Calculated properties

1. Nb5V3Au4 (space group P1): r²SCAN+D3(BJ)-ATM+SOC (remark: doubtful: it includes the strain energy of another functional's geometry) energy of mixing ΔE_mix (reference states: V2Au and Nb2Au, both in space group C2/m) 23.73 meV/atom